r2SCAN gives CaRh2Sn2 in P4/nmm a ρλ product along the least favorable axis of 41.9 ×10⁻¹⁶ Ω m².
r2SCAN gives Nb5Pt4Zn in P4/mmm a ρλ product along the least favorable axis of 21.2 ×10⁻¹⁶ Ω m².
r2SCAN gives Y₃Si₄ in Cmcm a ρλ product along the least favorable axis of 34.8 ×10⁻¹⁶ Ω m².
r2SCAN gives Ba₂Ag₇In₁₂ in P-6 a ρλ product along the least favorable axis of 27.9 ×10⁻¹⁶ Ω m².
r2SCAN gives Ce₂CrIrP₂O₂ in P-4m2 a ρλ product along the least favorable axis of 62.7 ×10⁻¹⁶ Ω m² and a degree of spin polarization of the current of -38 %.
r2SCAN gives Ce₂NpTaN₆ in P2₁/c a ρλ product along the least favorable axis of 107 ×10⁻¹⁶ Ω m² and a degree of spin polarization of the current of 100 %.
r2SCAN gives CuAuSn₆ in C2/m a ρλ product along the least favorable axis of 23.3 ×10⁻¹⁶ Ω m².
r2SCAN predicts that anti-cotunnite dimagnesium stannide has a ρλ product along the least favorable axis of 43.8 ×10⁻¹⁶ Ω m².